First-principles data

- vanadium (V) (Im-3m, cubic), under uniaxial tension along [111], all other stress components relaxed: r2SCAN (remark: this method missed its lab check; in r2SCAN an instability sets in before the peak) ideal tensile strength (ITS, first local maximum in true stress) 33.9 GPa, theoretical strength as a fraction of the modulus of elasticity E 0.874
- an O vacancy with added N near the interface of Al2O3 on Ga-terminated GaAs(001), 0.1 Å into the amorphous Al2O3 from interface 1, the upper cation-terminated (001) face of GaAs against Al2O3: HISS (remark: one site in one model; includes a wider rearrangement of the stack; not checked against measurements) binding energy of N relative to a free N atom (positive if bound), charge state 0 before and after binding 4.92 eV, BE w.r.t. free N atom (positive = bound, E<sub>F</sub> at GaAs CB edge) 6.37 eV
- product complex of the gas-phase abstraction Cu(acac)2 + NH2 → Cu(CH3C(O)CHC(CH2)O)(acac) + NH3, triplet; acac: acetylacetonate: PBE0-D3(BJ)//ωB97X-D3(BJ) (remark: not checked against measurements) relative enthalpy ΔH at 298 K (isolated reactants taken as zero) -86.3 kJ/mol
- 4H-silicon carbide, C self-interstitial next to vanadium on the Si site, 4H polytype, charge +2, spin 1/2, on the quasi-cubic site of Si, about Cs symmetry, nucleus: C with 3 Si at 1.86 to 1.91 Å and 1 V at 1.89 Å, 1.89 Å from the atom with the most spin, mean of 2 alike: PBEsol on HSE06 geometries ¹³C isotropic hyperfine parameter a<sub>iso</sub> 0.55 MHz, dipolar ¹³C hyperfine coupling constant T (A∥ = a<sub>iso</sub> + 2T) 4.59 MHz, site spin magnetisation (Voronoi-cell integration) 0.041 electrons